| crystal | space group | case | functional | bulk modulus [GPa] | experimental value |
|---|---|---|---|---|---|
| B2 cobalt aluminide | Pm-3m | lattice parameters set to CoFe values | EAM (force field) | 266 | unstrained CoAl (CsCl type, Pm-3m): bulk modulus 162 GPa |